Calculated properties

O-deficient site (V_O) with 2 F added, close to the a-HfO₂/a-InGaZn₄O₇ interface, distance from interface 1 into the amorphous HfO₂: 1.0 Å by hybrid DFT (HSE06) (remark: one site in one model; the defect moves or rebonds away from this site; a lower structure may be missing; not checked against measurements) -> binding energy (positive if bound) relative to 2 separate atoms of interstitial F 4.1 Å into the amorphous HfO2 (Fermi level at the VBM of amorphous InGaZn4O7) -5.81 eV, binding energy (positive if bound) relative to 2 separate atoms of interstitial F 4.1 Å into the amorphous HfO2 (Fermi level at mid-gap of amorphous InGaZn4O7) -0.86 eV, binding energy (positive if bound) relative to 2 separate atoms of interstitial F 4.1 Å into the amorphous HfO2 (Fermi level at the CBM of amorphous InGaZn4O7) 0.18 eV